Crystal  System  Theory  Remark  Result
gas-phase reaction Hf(CH3O)(MeCp)2(CH3) + HOSiH2OSiH2OH → Hf(OSiH2OSiH2OH)(MeCp)2(CH3) + CH3OH  second reactant: a molecular model of a pair of neighbouring silanols; surface modeled: silica  PBE0-D3(BJ)//ωB97X-D3(BJ)  not checked against measurements; a proton relay through the neighboring OH wasn't searched, and can be far lower  Δ‡H at 298 K (singlet PES, referenced to separated reactants) -30.2 kJ mol⁻¹
reaction 3 Al(CH3CH(CH2)CH3)3(g) + Cu(P(CH3)3)(acac)(g) → CuAl2(s) + Al(CH3CH(CH2)CH3)2(acac)(g) + 7 CH3C(CH2)CH3(g) + P(CH3)3(g) + 7/2 H2(g)  acac: acetylacetonate  RPBE//rev-vdW-DF2  this method missed its lab check, putting depositions too far uphill  reaction energy from total electronic energies 0.84 eV; thermodynamic driving force as ΔG of reaction at 200 °C, each gas at 1 bar -5.95 eV; thermodynamic driving force as ΔG of reaction at 300 °C, each gas at 1 bar -7.15 eV; thermodynamic driving force as ΔG of reaction at 400 °C, each gas at 1 bar -8.36 eV
the gas-phase reaction GeH3(NMe2) → GeH4 + MeN=CH2  -  transition-state theory on PBE0-D3(BJ)  not checked against measurements  base-10 logarithm of the high-pressure limiting rate constant (in s⁻¹) at 200 °C -21.7; base-10 logarithm of the high-pressure limiting rate constant (in s⁻¹) at 300 °C -15.6; base-10 logarithm of the high-pressure limiting rate constant (in s⁻¹) at 400 °C -11.3
outward diffusion of N at the Ta(110) surface  1.6 N atoms/nm², from its most stable site 2.15 to 4.3 Å deep to that up to 2.15 Å deep  rev-vdW-DF2  -  overall ΔE‡ (no ZPE correction) 1.95 eV; zero-point vibrational energy (ZPVE) correction to the barrier height -0.04 eV; attempt frequency ν0 (T = 300 °C) 8.5e+12 s⁻¹
AlH2F adsorbed on Al-terminated Al3Ti(110)  -  detailed balance with unit sticking on r²SCAN+rVV10//rev-vdW-DF2  the same calculation in rev-vdW-DF2 missed its lab check on binding energies  log10 of the desorption rate constant in s⁻¹ at 200 °C -4.7; log10 of the desorption rate constant in s⁻¹ at 300 °C -0.9; log10 of the desorption rate constant in s⁻¹ at 400 °C 1.7
beta-Si₃N₄  substitutional Ti impurity at the Si site paired with a N vacancy (Ti_Si–V_N), charge -3, spin 1, on the N site with 3 Si at a mean 1.74 Å, about Cs symmetry, nucleus: Si with 4 N at 1.71 to 1.75 Å, 5.14 Å from the atom with the most spin, mean of 2 alike  r²SCAN on HSE06 geometries  the ground state is unsure; the isotropic part lacks core polarization  isotropic hyperfine constant a(²⁹Si) -7.12 MHz; axial spin-dipolar term b of the ²⁹Si A-tensor (A∥ = a_iso + 2b) -0.32 MHz
aqueous Si-O scission with HF as the etching species (Si(OH)₂F-OSiH₃ cluster for SiO₂)  3 further explicit waters, etchant at 1 mol/L, associative path  PBE0-D3(BJ)/SMD//B3LYP-D4  this method missed its lab check; the change with temperature is unreliable  base-10 logarithm of the per-bond Eyring rate in s⁻¹ at 80 °C and an etchant concentration of 1 mol L⁻¹ 4.7
a-Si₂N₂O  reaction Si-N + NH3 → Si-NH2 + H-N of one molecule with one Si-N bond, at one 1.87 Å bond picked for a low product, with the attacked Si bonded to 1 O and 3 N, and the leaving N to 3 Si at angles of 89° and 153° to the bond  PBE0-D3(BJ) on r²SCAN+rVV10 geometries  a learned potential made the glass  theoretical band gap Eg at Γ of the pristine host (no molecule present) 4.96 eV; theoretical Eg(Γ) of the cell in the reactant complex 5.04 eV; theoretical cell bandgap at the Γ point after the reaction 5.10 eV